The (10-10) surface of hexagonal close-packed elemental tin (11.7 Å film) was studied in DFT (PBEsol), where its specific surface energy equals 0.42 J m⁻². In the lab, Sn (I41/amd) shows a mean surface energy of 0.673 J/m² (at melting point, in vacuum, zero creep).
Arsenic on the indium site in φ-In2Ag (1 in 16) was studied in rev-vdW-DF2, where its DOS within ~0.4 eV of E_F equals 0.378 states/eV per atom.
Within DFT (LDA), tetragonal ZnCdSiGeAs4 [I-4] is found to have a bulk modulus B_0 of 71 GPa.
Within hybrid DFT (HSE06), the (010) surface of monoclinic InBi2S4I [C2/m] (7.9 Å film) is found to have a specific surface energy of 0.17 J m⁻².
LaYAl2 [P4/mmm] was studied in DFT (PBEsol), where its stiffness matrix element C13 equals 51.00 GPa, its stiffness matrix element C33 equals 84.55 GPa, its stiffness matrix element C44 equals 59.68 GPa, its VRH Poisson's ratio equals 0.258, its longitudinal acoustic velocity (polycrystalline average) equals 4.746 km/s and its transverse wave speed c_T in a polycrystalline solid equals 2.709 km/s.
A neutral calcium antisite on the titanium site in tetragonal Ir2Ti2Ca [I4/mmm] (25-atom cell, from the pure elements) was studied in PET-MAD-S 1.6 (machine-learned potential), where its ΔE_f equals 1.80 eV.
Phosphorus on the sulfur site in rhombohedral Cu3BaS3 [R-3] (1 in 12) was studied in DFT (PBEsol), where its DOS within ~0.4 eV of E_F equals 0.618 states/eV per atom.
Within MS0, the (100) surface of tetragonal AlIn2ScN4 [I-4] (7.2 Å film) is found to have a work function of 5.34 eV.